Simulation summary

compound  symmetry  system  theory  remark  result
an extra Ta atom in fluorosilicate glass (SiOF) with 7% F  -  Fermi level at mid-gap  r²SCAN  not checked against measurements; the glass is a bond-switching model; no lower charge was tried  most stable charge state 0.00 e
carborundum (SiC)  P6_3mc, No. 186  Mg_Si at the C core of the vacancy-type Frank partial, 4H polytype, b = 1/4[0001], line direction ⟨11-20⟩, fault plane (0001), lowest-energy core found, one defect every 12.3 Å along the line  HSE06 on r2SCAN geometries  not checked against measurements  ground-state charge of the core-segregated defect with E_F at the middle of the band gap -1 e; stable q (bulk site, E_F − E_V = E_g/2) -2 e; Fermi level above the bulk VBM at which the defect at the core changes between charge states +1 and 0 1.29 eV; Fermi level above the bulk VBM at which the defect at the core changes between charge states 0 and -1 1.56 eV; Fermi level above the bulk VBM at which the defect at the core changes between charge states -1 and -2 2.14 eV; (+1/0) transition level above the bulk valence band maximum for the defect in bulk material 0.32 eV
Ag_i in amorphous Ga2O3  -  E_F at midgap  DD-PBE0 on r2SCAN geometries  not checked against measurements; a learned potential made the glass  most stable charge state 1 e
indium(III) phosphide (InP)  F-43m, No. 216  vacant P site at the In-core 90° Shockley partial dislocation, Burgers vector 1/6⟨112⟩, line along ⟨110⟩, glide plane (111), core structure: glide set, with the double-period reconstruction, one defect per 16.7 Å of line  HSE06 on r2SCAN geometries  not checked against measurements  equilibrium charge state q at the dislocation core for E_F = E_VBM + 64% of E_g 1 e; ground-state charge of the defect in bulk material away from the dislocation, Fermi level 64% of the gap above the valence band edge 1 e; (+3/+1) transition level above the bulk valence band maximum for the defect in bulk material 0.28 eV; (+1/-1) transition level above the bulk valence band maximum for the defect in bulk material 1.07 eV
interstitial Ga in a-SiCN:H with 21 at.% H  -  E_F at midgap  r2SCAN+rVV10 on r2SCAN geometries  not checked against measurements; the glass is a bond-switching model; the guest binds to a flaw of the glass in some cells  most stable charge state 1 e
Ag_i in amorphous LaAlO3  -  E_F at midgap  HSE06 on r2SCAN geometries  not checked against measurements; a learned potential made the glass  most stable charge state 1 e
GaAs  F-43m  interstitial Be at the Ga core of the 30° Shockley partial, Burgers vector 1/6⟨112⟩, line along ⟨110⟩, glide plane (111), core structure: glide set, with its core atoms paired along the line, one defect per 16.0 Å of line  HSE06 on r2SCAN geometries  not checked against measurements  ground-state charge of the core-segregated defect with E_F at the middle of the band gap 2 e; stable q (bulk site, E_F − E_V = E_g/2) 2 e; (+2/0) transition level above the bulk valence band maximum for the defect in bulk material 0.76 eV
elemental silicon (Si)  Fd-3m, No. 227  Si-site Zr impurity at the Frank partial bounding an extrinsic stacking fault, Burgers vector 1/3⟨111⟩, line along ⟨110⟩, fault plane (111), core structure: 5/7 ring, with every atom fourfold, one defect per 15.4 Å of line  HSE06 on r2SCAN geometries  not checked against measurements  ground-state charge of the core-segregated defect with E_F at the middle of the band gap 0.00 e; stable q (bulk site, E_F − E_V = E_g/2) 0.00 e; Fermi level above the bulk VBM at which the defect at the core changes between charge states +1 and 0 0.25 eV
Ti_i in amorphous Si3N4  -  E_F at midgap  DD-PBE0 on r2SCAN geometries  not checked against measurements; a learned potential made the glass; no lower charge was tried; the guest binds to a flaw of the glass in some cells  most stable charge state 1 e
Ru_i in amorphous ZrSiO4  -  E_F at midgap  HSE06 on r2SCAN geometries  not checked against measurements; a learned potential made the glass  most stable charge state 2 e
Ni_i in amorphous HfAl2O5  -  E_F at midgap  DD-PBE0 on r2SCAN geometries  not checked against measurements; a learned potential made the glass  most stable charge state 2 e
Co_i in amorphous TeO2  -  E_F at midgap  DD-PBE0 on r2SCAN geometries  not checked against measurements; a learned potential made the glass  most stable charge state 2 e
an extra Ti atom in amorphous Al2O3  -  Fermi level at mid-gap  PBEsol on r2SCAN geometries  not checked against measurements; a learned potential made the glass  most stable charge state 3 e
Ga_i in amorphous Ta3N5  -  E_F at midgap  HSE06 on r2SCAN geometries  not checked against measurements; a learned potential made the glass  most stable charge state 3 e
La_i in amorphous Zn2SiO4  -  E_F at midgap  HSE06 on r2SCAN geometries  not checked against measurements; a learned potential made the glass  most stable charge state 3 e
extra Mo atom in ordinary-density amorphous SiO2 built by bond switching  -  E_F at midgap  PBEsol on r2SCAN geometries  not checked against measurements; the glass is a bond-switching model  most stable charge state 1 e
La_i in amorphous In2O3  -  E_F at midgap  PBEsol on r2SCAN geometries  not checked against measurements; a learned potential made the glass  most stable charge state 3 e